First-principles data

Formula	Space group	Case	Method	Remark	CQ(⁵¹V) [MHz]	EFG asymmetry parameter η
monoclinic HfO2	P21/c	vanadium (V, which isn't a vacancy) on Hf's site, charge -2, spin 3/2, about C1 symmetry, nucleus: V with 6 O at 2.04 to 2.29 Å, part of the defect and with the most spin	DFT-HSE06	not checked against measurements	0.81	0.53